1. TiCu4Al3 (space group I4/mmm): PBEsol (remark: without LO-TO splitting) top zone-centre optical mode 337 1/cm
2. AgSnGaF6 (space group P312), external pressure of 20 GPa: r2SCAN (remark: without LO-TO splitting) top zone-centre optical mode 588 1/cm
3. InAl4P3As2 (space group I-4m2), on the lattice of InGa4P3As2: PBEsol (remark: without LO-TO splitting) top zone-centre optical mode 445 1/cm
4. Ba2Cu (space group I4/mmm), lattice parameters set to Ba2Ag values: HISS (remark: without LO-TO splitting) top zone-centre optical mode 85 1/cm
5. Sr2EuAl (space group P4mm): HSE06 (remark: without LO-TO splitting) top zone-centre optical mode 176 1/cm
6. BGa3Al4N8 (space group P3m1): PBEsol (remark: without LO-TO splitting) top zone-centre optical mode 1127 1/cm
7. TaNbV4 (space group F-43m): HSE12s (remark: without LO-TO splitting) top zone-centre optical mode 313 1/cm
8. Ti2PdAgAl2 (space group P-6m2): PET-OMAD-S (machine-learned potential) (remark: without LO-TO splitting) top zone-centre optical mode 314 1/cm